hexagonal NpP (neptunium monophosphide) in P-6m2, no. 187 | AM05 | net magnetization: 1.9 μB per atom
orthorhombic MnNF in Pmn2_1, no. 31, under 2 GPa pressure | LAK | net magnetization: 0.0 μB per atom
C15 EuRh2, (001) biaxial strain, ε = -3.6% | BEEF-vdW | net magnetization: 2.1 μB per atom
tetragonal MnNiSn4 in P4/mmm, no. 123 | DFT-PBEsol (remark: not the ground state) | net magnetization: 0.5 μB per atom
orthorhombic MnPb4 in Fmmm, no. 69 | DFT (r2SCAN) (remark: not the ground state) | net magnetization: 0.0 μB per atom
monoclinic MnFe2SiGe in P2/m, no. 10 | HSEsol | net magnetization: 1.7 μB per atom
monoclinic K6Fe2O5 in Cm, no. 8, ε_[001] = +0.8%, uniaxial | hybrid DFT (HSE06) | net magnetization: 0.0 μB per atom
Mn2Co4SiGe in P4/mmm, +2% biaxial strain in the (001) plane | WC | net magnetization: 1.2 μB per atom